Formula	System	Theory	Remark	⁹¹Zr quadrupole coupling constant C<sub>Q</sub> [MHz]	Voronoi spin population of the atom [electrons]
m-ZrO<sub>2</sub>	C-for-O substitution, charge +2, spin 1, on the O site with 3 Zr at a mean 2.09 Å, about C1 symmetry, nucleus: Zr with 6 O at 2.09 to 2.26 Å and 1 C at 2.37 Å, 2.37 Å from the atom with the most spin	PBEsol on HSE06 geometries	this charge is never the stable one; the ground state is unsure	-34.5	0.088